Computed values

Ca3Sc4O9 (C2/m, no. 12); HSE06; calculated smallest direct gap: 4.74 eV
ScAl3N4 (Amm2, no. 38); HSE06; calculated smallest direct gap: 4.37 eV
NaBaSr2GaSbAsTe2 (P2_1/c, no. 14); HSE06; calculated smallest direct gap: 1.65 eV; calculated electronic band gap Eg with SOC included: 1.49 eV
KNaMgSnSe4 (P-42c, no. 112); HSE06; calculated smallest direct gap: 2.86 eV